First-principles data

crystal; symmetry; theory; shear modulus G [GPa]; Young's modulus [GPa]
rhombohedral Sb₈Te₃; R-3m, No. 166; r2SCAN meta-GGA; 18; 45
Ni3O4; Fd-3m; r2SCAN meta-GGA; 64; 175
orthorhombic Zr₃MgO; Cmcm, No. 63; r2SCAN meta-GGA; 68; 168
orthorhombic InLa₂Te; Cmcm, No. 63; r²SCAN+rVV10; 28; 73
cubic SnAgLi₂; F-43m, No. 216; r2SCAN meta-GGA; 26; 66
SrLaNiO4; I4mm; r2SCAN meta-GGA; 81; 205
orthorhombic RhTaSi; Pnma, No. 62; r2SCAN meta-GGA; 132; 337
monoclinic Sn₁₆In₃₁MnSe₁₆; P2, No. 3; r²SCAN+rVV10; 17; 44
monoclinic SnPtO₄; P2/m, No. 10; r2SCAN meta-GGA; 92; 241
tetragonal Al₈Fe₄Zr; I4/mmm, No. 139; r2SCAN meta-GGA; 95; 229
tetragonal Co₆Fe; I4/mmm, No. 139; r2SCAN meta-GGA; 109; 278
SrSiO3; Pm-3m; r2SCAN meta-GGA; 164; 397
Ir2Si; Pnma; DFT-LDA; 124; 329
monoclinic VNaO₂F₂; P2₁, No. 4; r²SCAN+rVV10; 23; 61
tetragonal InSbS₄; I-4, No. 82; r²SCAN+rVV10; 10; 26
orthorhombic Bi₂SiO₅; Cmc2₁, No. 36; r2SCAN meta-GGA; 51; 125